First-principles data

[r2SCAN] interstitially dissolved carbon at the asymmetric 64° boundary between (8 9̄ 1 12) and (3 2 5̄ 1̄8) facing planes in hcp ruthenium, position 21 in the MLIP stability order of 106 sites (most stable = 1), coverage of 0.8 solute atoms per nm²: min. C-Ru interatomic distance, d_min = 1.97 Å, Bader-analysis charge state of the carbon solute (negative = electrons gained) = -0.83 e, Voronoi cell volume of the C solute = 9.1 Å^3